Calculated properties

With transition-state theory on r2SCAN+rVV10, we obtain for one N2 molecule in FSG dielectric (SiOF) with [F] = 7 at.% (Si36F8O68) (at the bottleneck of one simulation cell, within a ring of 11 Si and 11 O, centered 2.09 Å from the nearest atom of the unperturbed glass, shortest contact N···O 2.66 Å) (remark: not checked against measurements; the glass is a bond-switching model; uncertain by an order of magnitude or more; a real film may be far more permeable) a log10 of the permeability in mol/(m s Pa) (that cell's, dilute gas, 25 °C) of -24.4, a log10 of the permeability in mol/(m s Pa) (that cell's, dilute gas, 200 °C) of -20.8, a log10 of the permeability in mol/(m s Pa) (that cell's, dilute gas, 400 °C) of -19.0 and a log10 of the permeability in mol/(m s Pa) (that cell's, dilute gas, 900 °C) of -17.0. With transition-state theory on rev-vdW-DF2 on r2SCAN+rVV10 geometries, we obtain for one He atom in amorphous SiO2 of low density (remark: not checked against measurements; the glass is a bond-switching model; may be far too high, as there is hardly a barrier; uncertain by an order of magnitude or more; a real film may be far more permeable; in some cells what the saddle joins is unconfirmed, or the top is approximate, as no saddle converged) a log10 of the permeability in mol/(m s Pa) (dilute gas, 25 °C, median over 5 cells) of -12.2, a log10 of the permeability in mol/(m s Pa) (dilute gas, 200 °C, median over 5 cells) of -12.3, a log10 of the permeability in mol/(m s Pa) (dilute gas, 400 °C, median over 5 cells) of -12.3 and a log10 of the permeability in mol/(m s Pa) (dilute gas, 900 °C, median over 5 cells) of -12.2. Calculations on one He atom in amorphous phase of GeS2 with transition-state theory on r2SCAN on r2SCAN+rVV10 geometries (remark: not checked against measurements; a learned potential made the glass; uncertain by an order of magnitude or more; a real film may be far more permeable; in some cells a lower path may be missing) yield a log10 of the permeability in mol/(m s Pa) (dilute gas, 25 °C, median over 5 cells) of -18.2, a log10 of the permeability in mol/(m s Pa) (dilute gas, 200 °C, median over 5 cells) of -16.2 and a log10 of the permeability in mol/(m s Pa) (dilute gas, 400 °C, median over 5 cells) of -15.2. With transition-state theory on r2SCAN+rVV10, we obtain for one Cl2 molecule in phosphosilicate glass with one P to eight Si (modelled as Si32P4O74) (at one cell's bottleneck, centred 1.71 Å from the nearest atom of the undisturbed glass, closest contact Cl to O 2.73 Å) (remark: not checked against measurements; the glass is a bond-switching model; the gas only turns or shifts at the saddle; uncertain by an order of magnitude or more; a real film may be far more permeable) a log10 of the permeability in mol/(m s Pa) (that cell's, dilute gas, 25 °C) of -45.5, a log10 of the permeability in mol/(m s Pa) (that cell's, dilute gas, 200 °C) of -34.7, a log10 of the permeability in mol/(m s Pa) (that cell's, dilute gas, 400 °C) of -29.2 and a log10 of the permeability in mol/(m s Pa) (that cell's, dilute gas, 900 °C) of -23.5. Calculations on one N2 molecule in Si22C22O33H66 model of organosilicate glass (SiCOH) with a methyl-to-silicon ratio of 1 (at the bottleneck of one simulation cell, centered 1.54 Å from the nearest atom of the unperturbed glass, shortest guest–host contact N···H 2.46 Å) with transition-state theory on r2SCAN+rVV10 (remark: not checked against measurements; the glass is a bond-switching model; the gas only turns or shifts at the saddle; the top is approximate, as no saddle converged; uncertain by an order of magnitude or more; a real film may be far more permeable) yield a log10 of the permeability in mol/(m s Pa) (that cell's, dilute gas, 25 °C) of -22.3, a log10 of the permeability in mol/(m s Pa) (that cell's, dilute gas, 200 °C) of -19.3 and a log10 of the permeability in mol/(m s Pa) (that cell's, dilute gas, 400 °C) of -17.8. Calculations on one Kr atom in OSG (SiCOH) with one methyl group per three Si atoms (modeled as Si30C10O55H30) (at the bottleneck of one simulation cell, centered 1.52 Å from the nearest atom of the unperturbed glass, shortest guest–host contact Kr···H 2.78 Å) with transition-state theory on r2SCAN+rVV10 (remark: not checked against measurements; the glass is a bond-switching model; uncertain by an order of magnitude or more; a real film may be far more permeable) yield a log10 of the permeability in mol/(m s Pa) (that cell's, dilute gas, 25 °C) of -15.7, a log10 of the permeability in mol/(m s Pa) (that cell's, dilute gas, 200 °C) of -15.0 and a log10 of the permeability in mol/(m s Pa) (that cell's, dilute gas, 400 °C) of -14.6. Calculations on one H2 molecule in a-SiOC (9 at.% C, H-free, Si42C10O64 supercell) (bottleneck geometry for a single cell: centre to nearest atom of the empty glass 2.84 Å, ring composition 12 Si, 1 C and 11 O, shortest guest–glass separation H···O 2.49 Å) with transition-state theory on r2SCAN+rVV10 (remark: not checked against measurements; the glass is a bond-switching model; uncertain by an order of magnitude or more; a real film may be far more permeable) yield a log10 of the permeability in mol/(m s Pa) (that cell's, dilute gas, 25 °C) of -12.2, a log10 of the permeability in mol/(m s Pa) (that cell's, dilute gas, 200 °C) of -12.2, a log10 of the permeability in mol/(m s Pa) (that cell's, dilute gas, 400 °C) of -12.1 and a log10 of the permeability in mol/(m s Pa) (that cell's, dilute gas, 900 °C) of -11.9. Calculations on one HF molecule in amorphous SiOCN with 11% H (modelled as Si40O40N18C10H14) with transition-state theory on rev-vdW-DF2 on r2SCAN+rVV10 geometries (remark: not checked against measurements; the glass is a bond-switching model; may hold only below about 10^0 Pa; for the intact gas, which may also react with the glass; uncertain by an order of magnitude or more; a real film may be far more permeable; in some cells one of the path's saddles is unconfirmed, so the barrier may be too low, or the gas only turns or shifts at the saddle) yield a log10 of the permeability in mol/(m s Pa) (dilute gas, 25 °C, median over 5 cells) of -12.6.